Simulation summary

| formula | system | theory | remark | E_removal (easiest site found, any ligands from the surface) [eV] |
|---|---|---|---|---|
| hydroxyl-terminated anatase TiO2(001) (4.7 μ1-OH nm⁻²) after HF adsorption at 6.2 nm⁻² | removal of one surface atom as H2O(g), 1.28 nm² cell | RPBE//r2SCAN+rVV10 | not checked against measurements; a rebuilt layer, which a real surface needn't reach; an upper bound | 0.40 |